DFT results

At the MACE-MPA-0 (machine-learned potential) level, CsRb5Au4I2 (space group C2) shows a transverse wave speed cT in a polycrystalline solid of 1.069 km s⁻¹ and a θD^el of 98.41 K.

At the DFT-PBEsol level, LiInMn2Sn2 (space group Imma) shows a transverse wave speed cT in a polycrystalline solid of 1.834 km s⁻¹ and a θD^el of 228.4 K.

According to PET-MAD-S 1.6 (machine-learned potential), CdGaInSe2Te2 (space group C2) has a transverse wave speed cT in a polycrystalline solid of 1.728 km s⁻¹ and a θD^el of 181.6 K.

According to DFT-PBEsol, ordered Cs0.5Rb1.5NaP (space group P3m1) has a transverse wave speed cT in a polycrystalline solid of 1.663 km s⁻¹ and a θD^el of 169.6 K.

At the MACE-MPA-0 (machine-learned potential) level, Al3Ga2P3Se3 (space group Pmm2) shows a transverse wave speed cT in a polycrystalline solid of 2.852 km s⁻¹ and a θD^el of 333.0 K.

According to DFT-PBEsol, ordered Zn0.25Hg0.75S0.5Se0.5 (space group C2) has a transverse wave speed cT in a polycrystalline solid of 1.576 km s⁻¹ and a θD^el of 180.0 K.

At the DFT-PBEsol level, SrIrRhO6 (space group P312) shows a transverse wave speed cT in a polycrystalline solid of 2.388 km s⁻¹ and a θD^el of 333.9 K.

At the DFT-PBEsol level, Na2MgZrS4 (space group P2/m) shows a transverse wave speed cT in a polycrystalline solid of 3.287 km s⁻¹ and a θD^el of 401.4 K.

At the DFT-PBEsol level, strontium platinum oxide (Sr2PtO4) (space group Cmmm) shows a transverse wave speed cT in a polycrystalline solid of 2.660 km s⁻¹ and a θD^el of 347.4 K.

According to DFT-PBEsol, ordered Ba2InAl0.5Ga0.5O5 (space group Imm2) has a transverse wave speed cT in a polycrystalline solid of 2.934 km s⁻¹ and a θD^el of 392.6 K.

According to DFT-HSE06, AsPZn (space group I2_12_12_1) has a transverse wave speed cT in a polycrystalline solid of 2.784 km s⁻¹ and a θD^el of 337.4 K.

According to PET-OMAD-S (machine-learned potential), ordered CaMg0.5Cd1.5Sb2 (space group Cm) has a transverse wave speed cT in a polycrystalline solid of 1.978 km s⁻¹ and a θD^el of 216.8 K.

At the PET-MAD-S 1.6+D3(BJ) (machine-learned potential) level, ordered CsK0.5Rb0.5Se0.25S0.75 (space group Fmm2) shows a transverse wave speed cT in a polycrystalline solid of 1.295 km s⁻¹ and a θD^el of 125.5 K.

At the MACE-MPA-0 (machine-learned potential) level, intermetallic W2VMo3Cr2 (space group I4mm) shows a transverse wave speed cT in a polycrystalline solid of 3.121 km s⁻¹ and a θD^el of 427.4 K.

At the DFT-PBEsol level, Br5ClMgPb2 (space group Cm) shows a transverse wave speed cT in a polycrystalline solid of 1.269 km s⁻¹ and a θD^el of 135.1 K.

At the DFT-PBEsol level, ordered MgGeP0.5As0.5Bi (space group C2) shows a transverse wave speed cT in a polycrystalline solid of 1.784 km s⁻¹ and a θD^el of 196.6 K.

At the SevenNet-0 (machine-learned potential) level, Mn4Fe2SiGe5 (space group Immm) shows a transverse wave speed cT in a polycrystalline solid of 2.441 km s⁻¹ and a θD^el of 333.2 K.

At the DFT-HSE06 level, ordered Rb0.25K0.5Na0.25Br (space group P2/m) shows a transverse wave speed cT in a polycrystalline solid of 1.641 km s⁻¹ and a θD^el of 164.8 K.

At the DFT-PBEsol level, N2OTaY (space group Pmc2_1) shows a transverse wave speed cT in a polycrystalline solid of 3.404 km s⁻¹ and a θD^el of 486.6 K.

According to DFT-PBEsol, ordered CdSiP1.5As0.5 (space group C2) has a transverse wave speed cT in a polycrystalline solid of 2.973 km s⁻¹ and a θD^el of 354.9 K.

According to DFT (LDA), B2InLuO6 (space group R-3) has a transverse wave speed cT in a polycrystalline solid of 3.365 km s⁻¹ and a θD^el of 512.0 K.

According to PET-OMat-S (machine-learned potential), MnFePt2Ni8 (space group C2/m) has a transverse wave speed cT in a polycrystalline solid of 2.842 km s⁻¹ and a θD^el of 410.2 K.

According to SevenNet-l3i5 (machine-learned potential), ordered LaSn0.75Ge0.25 (space group Cm) has a transverse wave speed cT in a polycrystalline solid of 1.669 km s⁻¹ and a θD^el of 177.4 K.

At the PET-OMat-S (machine-learned potential) level, As2Be2BiGe2P (space group C2) shows a transverse wave speed cT in a polycrystalline solid of 2.852 km s⁻¹ and a θD^el of 337.8 K.

According to DFT-PBEsol, intermetallic MgMnSn (space group P4/nmm) has a transverse wave speed cT in a polycrystalline solid of 2.266 km s⁻¹ and a θD^el of 283.1 K.

According to DFT-PBEsol, ordered Sc0.6Al0.4N (space group C2/m) has a transverse wave speed cT in a polycrystalline solid of 6.109 km s⁻¹ and a θD^el of 930.9 K.

According to PBE0, Ca4F4SSe (space group Cmmm) has a transverse wave speed cT in a polycrystalline solid of 2.634 km s⁻¹ and a θD^el of 341.5 K.

At the PET-MAD-S 1.6 (machine-learned potential) level, CuLiMg2O8V2 (space group Amm2) shows a transverse wave speed cT in a polycrystalline solid of 3.888 km s⁻¹ and a θD^el of 582.8 K.

According to SevenNet-l3i5 (machine-learned potential), PdPt3Ag2Ga2 (space group I4mm) has a transverse wave speed cT in a polycrystalline solid of 1.537 km s⁻¹ and a θD^el of 206.4 K.

According to DFT-PBEsol, lanthanum gallium selenide (LaGaSe2) (space group Pmn2_1) has a transverse wave speed cT in a polycrystalline solid of 2.446 km s⁻¹ and a θD^el of 280.5 K.

According to DFT-PBEsol, tungsten aluminum carbide (W8Al3C) (space group P422) has a transverse wave speed cT in a polycrystalline solid of 2.680 km s⁻¹ and a θD^el of 368.7 K.

According to DFT-PBEsol, ordered Hg0.5Mg0.5S0.75Se0.25 (space group Pmm2) has a transverse wave speed cT in a polycrystalline solid of 1.739 km s⁻¹ and a θD^el of 200.4 K.